Simulation summary

Zr10Ga6N in P-31m, (11-20) surface, 8.1 Å film
functional: PBEsol
γ_surf: 1.97 J m-2

Mn3CoSe4 (manganese cobalt selenide) in P-43m
functional: r2SCAN
remark: not the ground state
calculated band gap: 0.00 eV